Simulation summary

Compound; Space group; System; Functional; Result
TlBiS₂; R3m; -; DFT (PBEsol); energy of formation -0.41 eV per atom
Au₁₂Zn₃Cu; Im3̄m; +2.4% equibiaxial strain in (001); DFT (r2SCAN); volume 16.7 Å³ per atom